{"compound": "La2CuSbS5", "space_group": "Ima2", "system": "121Sb Mössbauer spectroscopy", "method": "DFT-r2SCAN", "Sb isomer shift δ (vs. InSb) [mm/s]": -4.57, "quadrupolar coupling constant at the Sb nucleus [mm/s]": 10.16, "zz component of the Sb electric-field-gradient tensor in its principal axis system [×10²¹ V/m²]": -23.2, "asymmetry parameter of the electric field gradient at Sb": 0.20}